Simulation summary

Calculations on Ag7Cd (Fmmm, #69) with PET-OMAD-S (machine-learned potential) yield a bulk modulus K of 107 GPa.
Calculations on MnRhCoGe (F-43m, #216) with DFT-LDA yield a bulk modulus K of 237 GPa.
Calculations on MgY2 (I4/mmm, #139) (on the lattice of MgLa2) with SevenNet-0 (machine-learned potential) (remark: doubtful: it relaxed to a cell whose proportions differ from the given one's by over 8%) yield a bulk modulus K of 29 GPa.
With PET-OMat-S (machine-learned potential), we obtain for Co2AgCu2 (I4mm, #107) a bulk modulus K of 137 GPa.
With r2SCAN meta-GGA, we obtain for Nb6MnMg (Pm-3, #200) a bulk modulus K of 169 GPa.
Calculations on Ag2MnSeO6 (R3, #146) with SevenNet-0+D3(BJ) (machine-learned potential) yield a bulk modulus K of 98 GPa.
Calculations on MoPt5 (P-62m, #189) with MACE-MPA-0 (machine-learned potential) yield a bulk modulus K of 257 GPa.
Calculations on Nb15Ga (Pm-3m, #221) with MACE-MPA-0 (machine-learned potential) yield a bulk modulus K of 170 GPa.
Calculations on Au3AgIn2 (P3m1, #156) with PET-OMat-S (machine-learned potential) yield a bulk modulus K of 78 GPa.
Calculations on ST12 Si with Tersoff (force field) yield a bulk modulus K of 53 GPa. In the lab, Si (Fd-3m) shows a bulk modulus of 98.8 GPa (300 K).
With HSE06 hybrid DFT, we obtain for SrPdSn3 (I4mm, #107) a bulk modulus K of 63 GPa.
With SevenNet-0 (machine-learned potential), we obtain for Ba3NdZn4 (P4/mmm, #123) a bulk modulus K of 24 GPa.
With PET-MAD-S 1.6+D3(BJ) (machine-learned potential), we obtain for RbCdInCl6 (P312, #149) a bulk modulus K of 18 GPa.
With MACE-MPA-0 (machine-learned potential), we obtain for La2RhIn4Ge2 (I4/mmm, #139) a bulk modulus K of 63 GPa.
With MACE-MPA-0 (machine-learned potential), we obtain for YMn2Ga2 (I4/mmm, #139) (remark: not the ground state) a bulk modulus K of 81 GPa.
With PET-OMat-S (machine-learned potential), we obtain for La9Co2Sn3 (P-3m1, #164) a bulk modulus K of 39 GPa.